crystal, case, functional, remark, "log₁₀(r(TaN(100))/r(SiO2)), T = 150 °C", "log₁₀(r(TaN(100))/r(SiO2)), T = 250 °C", "log₁₀(r(TaN(100))/r(SiO2)), T = 350 °C"
"bare cubic TaN(100), distorted versus amorphous SiO2 with 4.1 OH per nm²", "initial uptake of methoxo(methyl)bis(methylcyclopentadienyl)hafnium with no inhibitor, precursor at 10 Pa", transition-state theory on r²SCAN+rVV10 (no better than guessing on published processes), "this method missed its lab check on sticking probabilities; first steps on ideal surfaces, not a film's selectivity; one patch of a glass that a learned potential made; the reference surface relaxed to a lower form; the slab has a lower form; this approach missed its lab check on selectivity; uptake on TaN(100) may be too high", 0.1, 0.8, 1.5